Calculated properties

formula, space group, case, functional, remark, result, measured
tetragonal Rb2Mn6CuP5, "I4mm, No. 107", -, r2SCAN meta-GGA, -, volume 20.7 Å³/atom, -
WOCl3, P-421m, -, "an optimally tuned hybrid (PBE-based, with a spin-orbit correction)", -, "calculated excess of the least direct gap over the band gap, by the optimally tuned hybrid 0.00 eV", -
tetragonal CuFeCl4, "P-42c, No. 112", -, r²SCAN+U, -, volume 24.9 Å³/atom, -
tetragonal LaRh4In4, "P4/nmm, No. 129", -, r2SCAN meta-GGA, -, volume 19.5 Å³/atom, -
Hg2CdO2, C2/m, "gap: HSE06, wavelength: 589, thickness: 500", r2SCAN meta-GGA, -, calculated Kane energy of the transition across the least direct gap 0.00 eV, -
monoclinic P2O2F4, "Cm, No. 8", -, PBE+D3, -, volume 16.6 Å³/atom, -
Ca2C3, Cmce, -, r2SCAN meta-GGA, -, volume 14.6 Å³/atom, -
orthorhombic VSCl, "Pmmn, No. 59", -, r²SCAN+rVV10, the magnetic order is undecided, net moment 0.67 μB/atom, -
rhombohedral Eu2PI, "R-3m, No. 166", -, "r²SCAN+U, with Eu²⁺ and U = 5 eV", -, position of the lowest empty 4f level by r2SCAN+U 9.6 eV; position of the highest filled 4f level by r2SCAN+U -0.8 eV, -
orthorhombic MnZn2As2, "Pmmn, No. 59", -, HSE06 hybrid DFT, -, largest atomic moment 4.23 μB; magnetisation 0.00 T, -
δ-Ni2Al3, -, -, the RPA on formation and cohesion (on PBEsol's orbitals), -, formation energy by the RPA -0.57 eV per atom, "formation enthalpy = -0.5854 eV/atom (hexagonal, 298 K)"
tetragonal Rh3Tl4Pb2, "I4/mcm, No. 140", -, r2SCAN meta-GGA, -, net moment 0.00 μB/atom, -